DFT results

compound	space group	system	method	net magnetic moment [μB per atom]
CuSn₂ZnO₄	Imm2	at 3 GPa	DFT-LDA	0.0
ZrMoPtSe₆	R3	-	rev-vdW-DF2	0.2
HFeS₂	Cmcm	-	WC	0.2
MnPd₂As	Fm3̄m	-	DFT (PBEsol)	1.1